{"formula": "(1 0 0) MgCd2Hg2S5 surface", "sg": "I-4m2", "case": "4.1 Å thick", "xc": "r²SCAN+D4", "ionization potential [eV]": 6.03}
{"formula": "CsMgI3", "sg": "P63/mmc", "case": "(10-10) surface, 21.1 Å film", "xc": "r²SCAN", "ionization potential [eV]": 5.52}
{"formula": "(0 1 0) Ca3Zn2As4 surface", "sg": "C2/m", "case": "8.2 Å thick", "xc": "r²SCAN", "ionization potential [eV]": 3.65}
{"formula": "(0 0 1) orthorhombic perovskite YScO3 surface", "case": "10.8 Å thick", "xc": "r²SCAN", "ionization potential [eV]": 5.79}
{"formula": "Hf3S2Se2Te2", "sg": "C2", "case": "freestanding sheet, 2L", "xc": "rev-vdW-DF2", "ionization potential [eV]": 5.41}
{"formula": "In2GaTeSe2", "sg": "Cm", "case": "freestanding sheet, 2L", "xc": "LDA", "remark": "doubtful", "ionization potential [eV]": 5.25}
{"formula": "(11-20) Mg4CdTe5 surface", "sg": "R3m", "case": "4.6 Å thick", "xc": "r²SCAN", "ionization potential [eV]": 6.09}
{"formula": "(0 1 0) La4N2SSe2 surface", "sg": "C2/m", "case": "4.0 Å thick", "xc": "GAM", "ionization potential [eV]": 3.64}
{"formula": "(1 1 0) YbVO4 surface", "sg": "I41/amd", "case": "9.9 Å thick", "xc": "MS-PBEl", "remark": "doubtful; 4f levels left out", "ionization potential [eV]": 7.69}
{"formula": "(1 0 0) Li2BaSiTe4 surface", "sg": "I-42m", "case": "7.5 Å thick", "xc": "HSE06", "ionization potential [eV]": 6.13}
{"formula": "Ba2NiF6", "case": "(0001) film, about 9 Å thick (on the ordered crystal's own axes), with Ca for the outermost Ba", "xc": "HSE06", "ionization potential [eV]": 7.70}
{"formula": "AcFBrI", "sg": "R3m", "case": "freestanding sheet, 3L", "xc": "rVV10", "remark": "doubtful", "ionization potential [eV]": 6.54}